DFT results

## ordered Mg0.4Cd0.4Zn0.2Te [R3m]
DFT (r2SCAN) results
compression modulus: 40 GPa

## ordered Pd2Si0.75Ge0.25 [I4mm]
DFT (PBEsol) results
compression modulus: 185 GPa

## MgNbPt2 [P4/mmm]
DFT (PBEsol) results
compression modulus: 178 GPa

## RhPt2Pd [P4/mmm]
hybrid DFT (HSE06) results
compression modulus: 249 GPa

## VNbRh6 [P4/mmm]
PET-MAD-S 1.6 (machine-learned potential) results
compression modulus: 236 GPa

## ZnInAl [P4/nmm]
hybrid DFT (HSE06) results
compression modulus: 50 GPa

## Pt2AgCu3 [P4/mmm]
EAM (force field) results
remark: doubtful: it relaxed to a cell whose proportions differ from the given one's by over 8%
compression modulus: 149 GPa

## ordered Al0.25Ga0.75N [P-43m]
DFT (PBEsol) results
compression modulus: 192 GPa

## NbGe2 (niobium digermanide) [I4/mmm]
DFT (PBEsol) results
compression modulus: 156 GPa

## FrLaO2 [P6_3/mmc]
PET-MAD-S 1.6 (machine-learned potential) results
compression modulus: 75 GPa

## BaLaAu2As2 [P-3m1]
DFT (PBEsol) results
compression modulus: 73 GPa

## BaRuNiAs2 [I-4m2]
SevenNet-0 (machine-learned potential) results
remark: doubtful: it relaxed to a cell whose proportions differ from the given one's by over 8%
compression modulus: 68 GPa

## AlPO4 (aluminium phosphate) [I-4]
DFT (PBEsol) results
compression modulus: 19 GPa
observed: AlPO4 (phase not stated): bulk modulus = 36 GPa

## In2AlP2As [P3m1]
PET-OMat-S (machine-learned potential) results
compression modulus: 61 GPa

## TaTe2H [R3m]
rev-vdW-DF2 results
compression modulus: 43 GPa

## PdPt2As2 [R-3m]
DFT (PBEsol) results
compression modulus: 161 GPa